Simulation summary

wurtzite GaN (space group P6_3mc, no. 186), nearest-neighbor Fe_{Ga}–Be_{i} pair, charge +1, spin 2, about Cs symmetry, nucleus: Ga with 4 N at 1.88 to 2.02 Å and 1 Be at 2.27 Å, 3.6 Å from the atom with the most spin, mean of 2 alike by HSE -> quadrupole coupling eQVzz/h of ⁶⁹Ga 36.2 MHz, field-gradient asymmetry η 0.77, net spin on the atom (in its Voronoi cell) 0.005 electrons, net s spin on the atom (in its PAW sphere) 0.001 electrons, net p spin on the atom (in its PAW sphere) 0.002 electrons, net d spin on the atom (in its PAW sphere) 0.001 electrons